Calculated properties

C22H10Br2F4 (P-1, No. 2); r2SCAN+rVV10; ⟨V_Bader⟩(C): 10.0 Å3; ⟨V_Bader⟩(H): 6.7 Å3; ⟨V_Bader⟩(Br): 34.0 Å3; ⟨V_Bader⟩(F): 15.9 Å3
TmRhB4 (Pbam, No. 55); r2SCAN; ⟨V_Bader⟩(Tm): 12.5 Å3; ⟨V_Bader⟩(Rh): 14.0 Å3; ⟨V_Bader⟩(B): 8.3 Å3
HfZr2CoCu2Al3 (Amm2, No. 38); r2SCAN; ⟨V_Bader⟩(Hf): 15.1 Å3; ⟨V_Bader⟩(Zr): 14.8 Å3; ⟨V_Bader⟩(Co): 24.9 Å3; ⟨V_Bader⟩(Cu): 22.2 Å3; ⟨V_Bader⟩(Al): 10.2 Å3
AgAu2GeTe4 (I-42m, No. 121); r2SCAN+rVV10; ⟨V_Bader⟩(Ag): 24.7 Å3; ⟨V_Bader⟩(Au): 28.6 Å3; ⟨V_Bader⟩(Ge): 21.7 Å3; ⟨V_Bader⟩(Te): 34.1 Å3
Nb2VSe6 (P-1); r2SCAN+rVV10; ⟨V_Bader⟩(Nb): 13.2 Å3; ⟨V_Bader⟩(V): 10.5 Å3; ⟨V_Bader⟩(Se): 28.0 Å3
RbClF2 (P6_3/mmc, No. 194); r2SCAN; ⟨V_Bader⟩(Rb): 27.3 Å3; ⟨V_Bader⟩(Cl): 30.4 Å3; ⟨V_Bader⟩(F): 15.9 Å3
TlAgNpCl6 (P-31c); r2SCAN+U; ⟨V_Bader⟩(Tl): 33.8 Å3; ⟨V_Bader⟩(Ag): 19.7 Å3; ⟨V_Bader⟩(Np): 18.4 Å3; ⟨V_Bader⟩(Cl): 33.4 Å3
Rb3ScSb2Se6 (C2/m); r2SCAN+rVV10; ⟨V_Bader⟩(Rb): 28.0 Å3; ⟨V_Bader⟩(Sc): 11.2 Å3; ⟨V_Bader⟩(Sb): 22.4 Å3; ⟨V_Bader⟩(Se): 35.3 Å3